5-coordinated surface site of ScF3 (100), reaction Sc* + F* + H2O(g) → Sc(OH)* + HF(g) at a top Sc atom (originally bonded to 5 F), cell area 1.62 nm²
functional: ωB97M-V//r2SCAN+rVV10
remark: not checked against measurements; includes a rearrangement of the surface
ΔE_uptake of the ligand: 0.36 eV

HfO2(-111) (monoclinic, fluorinated surface, 18.3 F/nm²), reaction Hf(NMe3)* + NMe3(g) → Hf(NMe3)2* at a top Hf atom (originally bonded to 6 F; already out on the surface, 6.3 Å from its lattice site), 1.31 nm² supercell with the surface rebuilt
functional: ωB97M-V//r2SCAN+rVV10
remark: not checked against measurements; includes a rearrangement of the surface; the surface has many rebuilt forms, and lower ones may exist; the surface is metastable, as it has a lower form
ΔE_uptake of the ligand: -1.36 eV